DFT results

| Crystal | Case | Method | Remark | Result |
|---|---|---|---|---|
| adsorbed CH2NH2 on silicon-terminated MoSi2(10-11) (hexagonal polymorph) | - | rev-vdW-DF2 | the surface itself rearranges | net atoms-in-molecules (AIM) charge of the adsorbate -0.58 e; work function shift on adsorption at 1 adsorbate per 1.07 nm² -0.72 eV; highest harmonic vibrational frequency of the adsorbate 3363 1/cm |
| amorphous InGaZnO4 | H atom (of a hydroxyl; nearest O at 0.983 and 1.80 Å; its O has Ga at 1.96 Å (which has 4 O), Zn at 2.03 Å (4 O), In at 2.48 Å (5 O)) at interstitial H (charge -1; as a hydroxyl; nearest metals Zn at 2.3 Å, Ga at 2.4 Å, Zn at 2.6 Å, Ga at 2.7 Å and Zn at 2.7 Å) | LAK on r²SCAN geometries | such values missed their lab check, which had only other elements; a learned potential made the glass; the structure isn't a minimum in HSE06; it may ionize in a larger cell; metals trap two of the electrons, and in HSE06 such forms are almost never as stable as charge +1; includes a lasting rearrangement of the glass | ²H quadrupole coupling constant C_Q 0.233 MHz; EFG tensor asymmetry 0.02 |